First-principles data

r²SCAN+rVV10 gives the reaction Sc-O + H2O → Sc-OH + H-O of one molecule with one Sc-O bond in vitreous Sc2O3 (at one 2.02 Å bond picked for a low transition state, with the attacked Sc bonded to 6 O, and the leaving O to 3 Sc at angles of 98° and 123° to the bond, before the molecule comes) (remark: a learned potential made the glass) an attacked-Sc Bader charge of 2.06 e and a leaving O Bader charge of -1.35 e.

DFT-r2SCAN gives an In atom (neighbours O at 2.09, 2.16, 2.18, 2.35 and 2.39 Å; nearest metal In at 3.15 Å; 2.32 Å from the defect) at an O vacancy (charge +1; the missing O was bonded to 3 In and 1 Ga; nearest metals In at 2.3 Å, Ga at 2.3 Å, In at 2.4 Å, In at 2.5 Å and In at 3.6 Å) in amorphous InGaZnO4 with a low mass density of 4.75 g cm⁻³ (remark: a learned potential made the glass; this form is never the stable one in HSE06) an integrated s spin density within the atom's PAW sphere of 0.035 electrons, a l = 1 projected spin population in the atom's PAW augmentation sphere of 0.036 electrons and a spin-up minus spin-down d occupation in the atom's PAW sphere of 0.010 electrons.

r²SCAN with a full core hole predicts that the mean spectrum of 8 random O atoms in In-Ga-Zn oxide (amorphous, 1:1:4 metal atomic ratio) (melt-quench model no. 2, without defects, 1 eV smearing, energy calibration from the experimental ZnO peak position) (remark: not checked against measurements; a learned potential made the glass) has a σ_abs at the only O K-edge peak of 1.06 Mb.

optB88-vdW//rev-vdW-DF2 gives HCN(a) → CN(a) + H(a) on NiSi(111)-Ni/Si (remark: the same calculation in rev-vdW-DF2 missed its lab check) an activation energy (E_a) relative to the adsorbed reactant state of 1.42 eV and an energy of the activated complex relative to the reactant in the gas phase of -0.65 eV.

DFT-r2SCAN gives an Au substitutional in C (space group Fd-3m) (lowest-energy configuration for each charge state) a principal value of the isotropic elastic dipole tensor, P, for q = 0 (positive = expansive) of 44.5 eV.

r²SCAN ΔSCF on r²SCAN+rVV10 geometries predicts that a C atom (bonded to 2 H, N and C; one of 4 alike) of intact adsorbed Hf(NEtMe)4 on dehydrated a-SiO2 surface carrying free OH groups (1.4 per nm²) alongside strained, exposed Si atoms (adsorbed at a surface density of 0.69 × 10¹⁴ per cm²) (remark: its lab check passed, but had no case like this; one small patch, and a learned potential made the glass; the surface is metastable, as it has a lower form; at best metastable, as a reacted form is lower) has a C 1s binding energy (referenced to the vacuum level of the adsorbate-free surface, calibrated to one measured line) of 291.01 eV.

harmonic transition-state theory on RPBE//rev-vdW-DF2 predicts that *MoH2 + *H → *MoH + *H2 on Mo(111) has a log10 of the forward reaction rate per site in s⁻¹ at unit coverages and 200 °C of 2.5, a log10 of the forward reaction rate per site in s⁻¹ at unit coverages and 300 °C of 4.5 and a log10 of the forward reaction rate per site in s⁻¹ at unit coverages and 400 °C of 6.0.

transition-state theory on optB88-vdW//r²SCAN+rVV10 predicts that the reaction Hf(NMe2)4 → Hf(NMe2)3* + NMe2* (Hf(NMe2)4 = tetrakis(dimethylamido)hafnium) at a full inhibitor layer of isopropanol (bound by iPrOH → C3H7O* + ½ H2; 4.0 per nm²) on pristine W(110) (in-plane cell area 1.48 nm², pressure of the gas 10 Pa) (remark: not checked against measurements; from a constrained structure, not a true saddle; the product can fall back, so it assumes a further step that takes 1 s; with estimated vibrations) has a base-10 logarithm of the per-site net rate in s⁻¹ at 150 °C, assuming no competing reactions of -35.9, a base-10 logarithm of the per-site net rate in s⁻¹ at 250 °C, assuming no competing reactions of -32.8 and a base-10 logarithm of the per-site net rate in s⁻¹ at 350 °C, assuming no competing reactions of -30.7.